DFT results

According to HSE06, orthorhombic ZnSiN2 [Pna21] has a calculated VBM–CBM gap of 4.8 eV.
According to r2SCAN, Ca2RhH6 [Fm-3m, cubic] has an enthalpy of formation of -0.6 eV per atom.
According to r2SCAN, BaCu4Se3 [Cmcm, orthorhombic] has a mean atomic volume of 20 A^3/atom.
According to r2SCAN, CsBOF2 [Cmc21] has an enthalpy of formation of -3.0 eV per atom.